Task: estimate the RPBE result for Si substituting for Sc at the coincidence interface of Al3Sc(111) with Si-terminated 3C-SiC(111) (one solute atom per 1.16 nm², matched at 4:13 surface cells, rotated by 13.9°, SiC strained by 4.1% and 4.1%) (remark: not checked against measurements; an idealized interface, with no sites tried inside the SiC).
Answer: segregation energy from a substitutional site in bulk Al3Sc (negative if bound) (most stable site) -1.51 eV